Simulation summary

## elementary step SiBrCH<sub>3</sub>* → CH<sub>3</sub>* + SiBr* over the Si termination of hexagonal MoSi<sub>2</sub>(10-11)
rev-vdW-DF2 results
d(C–Si) at the transition state for the bond being cleaved: 2.20 Å
magnitude of the imaginary frequency at the transition state in the rigid-slab approximation: 231 cm-1
q<sub>Bader</sub>(ads) at the TS: -0.31 e
zero-point energy correction to the forward activation energy: -0.04 eV

## Re<sub>3</sub>B (rhenium boride) (Cmcm, orthorhombic)
r2SCAN results
remark: not checked against measurements; the lattice has imaginary phonons at 295 K in one or more functionals
Sharvin conductance per unit area through the (111) plane: 0.912 ×10¹⁵ S/m²
ballistic conductance per area, mean over all planes: 0.804 ×10¹⁵ S/m²

## F-terminated amorphous Al<sub>2</sub>O<sub>3</sub> (7.2 F nm⁻²), surface Al atom (bonded to F and 3 O; 1.6 Å below the adsorbate-free surface's top heavy atom) beside intact adsorbed EtSH, adsorption density 0.90 nm⁻²
PBEsol ΔSCF on r²SCAN+rVV10 geometries results
remark: its lab check passed, but had no case like this; one small patch, and a learned potential made the glass; the surface is metastable, as it has a lower form; a bond of the surface opens
ΔBE(Al 2p3/2) vs. the substrate peak: -0.10 eV

## TiN(001)/a-ZrO<sub>2</sub>/TiN(001) stack with an interstitial O, interface #1, 1.9 Å from the electrode's outermost atomic layer, 8.6×10¹³/cm²
r2SCAN results
remark: one site in one model; includes another atom's leaving its site; includes a wider rearrangement of the stack; not checked against measurements
defect formation energy at the electrode Fermi level, referenced to O<sub>2</sub> molecules: -6.18 eV